First-principles data

1. the reaction CH3OH* → CH2OH* + H* on Ru(10-15) precovered with 2.4 Me-amd per nm², 1.69 nm² cell, Me-amd: N,N'-dimethylacetamidinate: r²SCAN+rVV10//rev-vdW-DF2 (remark: the same calculation in rev-vdW-DF2 missed its lab check on clean surfaces' barriers; the clean surface's cell may differ in width) TS energy shift, covered minus clean surface, gas-referenced 0.56 eV
2. cleavage of SiH<sub>3</sub>Cl* into SiH<sub>3</sub>* + Cl* on a CoSi<sub>2</sub>(111) slab terminated by Si and pre-covered by 0.7 iPr-dad per nm², 1.49 nm² cell, iPr-dad: 1,4-diisopropyl-1,4-diazabutadiene: r²SCAN+rVV10//rev-vdW-DF2 (remark: the same calculation in rev-vdW-DF2 missed its lab check on clean surfaces' barriers; the clean surface's cell may differ in width; it binds differently on the clean surface) TS energy shift, covered minus clean surface, gas-referenced -0.01 eV
3. reaction SiCH3* → CH3* + Si* on Si-terminated TaSi2(10-12) precovered with 11.8 Si per nm², 1.53 nm² of surface per periodic cell: r²SCAN+rVV10//rev-vdW-DF2 (remark: the same calculation in rev-vdW-DF2 missed its lab check on clean surfaces' barriers; the barrier may be too high, as the path starts above the reactants' lowest state) TS energy shift, covered minus clean surface, gas-referenced 0.48 eV
4. reaction Al(CH3CH(CH2)CH3)3* → Al(CH3CH(CH2)CH3)2* + CH3CH(CH2)CH3* on Al/Sc-terminated Al3Sc(111) precovered with 2.0 acac per nm², 2.03 nm² cell, acac: acetylacetonate: RPBE//rev-vdW-DF2 (remark: the layer rearranges into a higher form than its reference, and a lower one may exist; it binds differently on the clean surface; the top lies below the separated reactants or products) TS energy shift, covered minus clean surface, gas-referenced 1.18 eV
5. the reaction Ni(CH2CHCH2)(Cp)* → Ni(CH2CCH2)(Cp)* + H* on Ni-terminated δ-Ni2Si(100) (axes b < a < c) precovered with 13.4 Si per nm², 1.05 nm² cell: rev-vdW-DF2 (remark: this method missed its lab check on clean surfaces' barriers; the surface itself rearranges; it binds differently on the clean surface) TS energy shift, covered minus clean surface, gas-referenced 1.95 eV
6. the reaction WBr5* → WBr4* + Br* on Si-terminated tetragonal WSi2(112) precovered with 5.6 I per nm², 1.24 nm² cell: optB88-vdW//rev-vdW-DF2 (remark: the same calculation in rev-vdW-DF2 missed its lab check on clean surfaces' barriers; the layer has a lower arrangement that the search missed; the surface itself rearranges; the layer rearranges into a higher form than its reference, and a lower one may exist; may include a further rebuilding of the surface; it binds differently on the clean surface) TS energy shift, covered minus clean surface, gas-referenced 2.97 eV
7. the reaction AlH(CH3)2* → Al(CH3)2* + H* on Al-terminated θ-CuAl2(001) precovered with 1.1 iPr-amd per nm², 1.83 nm² cell, iPr-amd: N,N'-diisopropylacetamidinate: RPBE//rev-vdW-DF2 (remark: the clean surface's cell may differ in width) TS energy shift, covered minus clean surface, gas-referenced 0.43 eV
8. reaction Ru(chd)(CO)3* → Ru(cyclo[CH2CHCHCHCHCH])(CO)3* + H* on Al-terminated RuAl(100) precovered with 1.9 CH3CH(CH2)CH3 per nm², 1.61 nm² cell, chd: 1,3-cyclohexadiene: RPBE//rev-vdW-DF2 (remark: it binds differently on the clean surface) TS energy shift, covered minus clean surface, gas-referenced 0.81 eV
9. dissociation of adsorbed SiH<sub>3</sub>N(CH<sub>3</sub>)<sub>2</sub> into adsorbed N(CH<sub>3</sub>)<sub>2</sub> and SiH<sub>3</sub> on the Si-terminated (112) surface of tetragonal MoSi<sub>2</sub> carrying 19.4 Mo atoms per nm², 1.24 nm² of surface per periodic cell: optB88-vdW//rev-vdW-DF2 (remark: the same calculation in rev-vdW-DF2 missed its lab check on clean surfaces' barriers; the barrier may be too high, as the path starts above the reactants' lowest state; the surface itself rearranges; the layer rearranges into a higher form than its reference, and a lower one may exist; it binds differently on the clean surface) TS energy shift, covered minus clean surface, gas-referenced -1.36 eV
10. reaction Pt(CH3)3(Cp)* → Pt(cyclo[CCHCHCHCH])(CH3)3* + H* on Si-terminated PtSi(011) (axes b < a < c) precovered with 3.8 N(CH3)2 per nm², 1.58 nm² of surface per periodic cell: RPBE//rev-vdW-DF2 (remark: it binds differently on the clean surface) TS energy shift, covered minus clean surface, gas-referenced 1.43 eV
11. acac ligand detachment from Mo(acac)3* to give Mo(acac)2* + acac* on Mo(110) with H preadsorbed at 9.1 × 10¹⁴ atoms/cm², 1.75 nm² cell, acac: acetylacetonate: r²SCAN+rVV10//rev-vdW-DF2 (remark: the same calculation in rev-vdW-DF2 missed its lab check on clean surfaces' barriers; it binds differently on the clean surface) TS energy shift, covered minus clean surface, gas-referenced 0.81 eV
12. reaction NiCp(NO)* → Ni(cyclo[CCHCHCHCH])(NO)* + H* on Si-terminated NiSi2(111) precovered with 7.8 Cl per nm², 1.15 nm² of surface per periodic cell: rev-vdW-DF2 (remark: this method missed its lab check on clean surfaces' barriers; the surface itself rearranges; the layer rearranges into a higher form than its reference, and a lower one may exist; it binds differently on the clean surface) TS energy shift, covered minus clean surface, gas-referenced 2.24 eV
13. the reaction Ir(C2H4)2(acac)* → Ir(C2H4)2* + acac* on Ir(111) precovered with 5.6 CO per nm², 1.61 nm² cell, acac: acetylacetonate: r²SCAN+rVV10//rev-vdW-DF2 (remark: the same calculation in rev-vdW-DF2 missed its lab check on clean surfaces' barriers; DFT didn't follow the whole path; it binds differently on the clean surface) TS energy shift, covered minus clean surface, gas-referenced 1.01 eV
14. the reaction AlH3(N(CH3)3)* → AlH2(N(CH3)3)* + H* on Al-terminated Al3Ti(110) precovered with 7.1 Br per nm², 1.4 nm² cell: RPBE//rev-vdW-DF2 (remark: the layer has a lower arrangement that the search missed; the surface itself rearranges; the layer rearranges into a higher form than its reference, and a lower one may exist; the search may have missed a lower arrangement of the layer; may include a further rebuilding of the surface; it binds differently on the clean surface) TS energy shift, covered minus clean surface, gas-referenced 1.19 eV
15. dissociation of adsorbed TaI<sub>5</sub> into TaI<sub>4</sub>* and I* on Al-terminated Al<sub>3</sub>Ta(110) bearing 7.2 CH<sub>3</sub> per nm², 1.4 nm² of surface per periodic cell: rev-vdW-DF2 (remark: this method missed its lab check on clean surfaces' barriers; the layer has a lower arrangement that the search missed; the layer rearranges into a higher form than its reference, and a lower one may exist; only an estimate, as no saddle converged; it binds differently on the clean surface) TS energy shift, covered minus clean surface, gas-referenced 2.21 eV
16. decomposition of CH<sub>3</sub>CH<sub>2</sub>I* to CH<sub>2</sub>CH<sub>2</sub>I* + H* over Rh(111) in the presence of coadsorbed cyclopentadienyl (Cp) at 1.9 nm⁻², 1.57 nm² of surface per periodic cell: r²SCAN+rVV10//rev-vdW-DF2 (remark: the same calculation in rev-vdW-DF2 missed its lab check on clean surfaces' barriers; only an estimate, as no saddle converged; the slab's lower magnetic state isn't used; the clean surface's cell may differ in width; further bonds break past the saddle) TS energy shift, covered minus clean surface, gas-referenced 0.72 eV
17. the reaction AlI3* → AlI2* + I* on Al-terminated γ-TiAl(110) precovered with 4.4 N(CH3)2 per nm², 1.37 nm² cell: rev-vdW-DF2 (remark: this method missed its lab check on clean surfaces' barriers; the saddle has no imaginary mode on a rigid slab; the layer rearranges into a higher form than its reference, and a lower one may exist; the clean surface's value is doubtful; it binds differently on the clean surface) TS energy shift, covered minus clean surface, gas-referenced 2.56 eV
18. elementary step SiHCl<sub>3</sub>* → SiCl<sub>3</sub>* + H* on the F-precovered (5.1 per nm²) Si-terminated IrSi(011) surface, axes b < a < c, 1.57 nm² of surface per periodic cell: RPBE//rev-vdW-DF2 TS energy shift, covered minus clean surface, gas-referenced 0.60 eV
19. reaction MoOCl<sub>4</sub>* + H* -> MoOCl<sub>3</sub>* + HCl* on silicon-terminated Mo<sub>3</sub>Si(110) precovered with 14.8 H/nm², 1.35 nm² of surface per periodic cell: r²SCAN+rVV10//rev-vdW-DF2 (remark: the same calculation in rev-vdW-DF2 missed its lab check on clean surfaces' barriers; the barrier may be too high, as the path starts above the reactants' lowest state; the layer rearranges into a higher form than its reference, and a lower one may exist; the clean surface's value is doubtful; the barrier may be too low, as DFT didn't follow the whole path) TS energy shift, covered minus clean surface, gas-referenced 0.94 eV
20. reaction SiH3N(CH3)2* → SiH2N(CH3)2* + H* on Si-terminated MnP-type RhSi(011) (axes b < a < c) precovered with 3.8 CH2CHCH2 per nm², 1.58 nm² of surface per periodic cell: optB88-vdW//rev-vdW-DF2 (remark: the same calculation in rev-vdW-DF2 missed its lab check on clean surfaces' barriers; the layer has a lower arrangement that the search missed; the layer rearranges into a higher form than its reference, and a lower one may exist) TS energy shift, covered minus clean surface, gas-referenced 0.84 eV
21. the reaction Ni(iPr-amd)2* → Ni(CH3CH(CH2)NC(CH3)NCH(CH3)CH3)(iPr-amd)* + H* on Al/Ni-terminated NiAl(110) precovered with 2.4 CH3 per nm², 1.64 nm² cell, iPr-amd: N,N'-diisopropylacetamidinate: optB88-vdW//rev-vdW-DF2 (remark: the same calculation in rev-vdW-DF2 missed its lab check on clean surfaces' barriers; the clean surface was searched harder than the layer; DFT didn't follow the whole path; it binds differently on the clean surface) TS energy shift, covered minus clean surface, gas-referenced -0.34 eV